{"formula": "triclinic InB4PSbAs3", "sg": "#1", "xc": "r²SCAN", "hole effective mass (harmonic mean over directions) [m_0]": 0.228, "highest Gamma-point phonon wavenumber of the calculated cell [1/cm]": 654.1, "ΔH_mix relative to InB4PSb4 (I-4) and InB4PAs4 (I-4) [meV/atom]": 21.35}
{"formula": "KTlGeCl6", "sg": "F-43m", "xc": "r²SCAN", "formation energy from the elements [eV per atom]": -1.36}
{"formula": "rhombohedral Cs2RbNi3H9", "sg": "#166", "xc": "GGA-PBEsol", "cell volume per atom [Å3/atom]": 12.5}
{"formula": "tetragonal CrFe2Pd2", "sg": "#139", "case": "at 4.5 GPa", "xc": "r²SCAN", "remark": "doubtful", "calculated energy band gap [eV]": 0.00}
{"formula": "triclinic NbMo4", "sg": "#2", "xc": "r²SCAN", "cell volume per atom [Å3/atom]": 16.1}
{"formula": "Ru3NbN4", "sg": "Pm-3m", "xc": "r²SCAN", "remark": "doubtful", "net magnetic moment μ [μ_B/atom]": 0.28}
{"formula": "rhombohedral ScIn3AlN5", "sg": "#160", "case": "+3% [1-100] uniaxial strain", "xc": "SevenNet-l3i5 (machine-learned potential)", "remark": "without LO-TO splitting", "highest-frequency Γ mode without LO–TO splitting [1/cm]": 701}
{"formula": "orthorhombic CsRb4I2Cl3", "sg": "#71", "xc": "optB88-vdW", "remark": "doubtful: it includes the strain energy of another functional's geometry", "ΔH_mix relative to CsRb4I5 (Immm) and CsRb4Cl5 (Immm) [meV/atom]": 30.48}